amorphous Hf91Zr9 oxynitride with 46% N | r2SCAN+rVV10 (remark: a learned potential made the glass) | harmonic heat capacity (100 K): 0.111 J/(g K) | harmonic heat capacity (150 K): 0.161 J/(g K) | harmonic heat capacity (200 K): 0.201 J/(g K) | harmonic heat capacity (250 K): 0.231 J/(g K) | harmonic heat capacity (300 K): 0.254 J/(g K) | harmonic heat capacity (400 K): 0.283 J/(g K)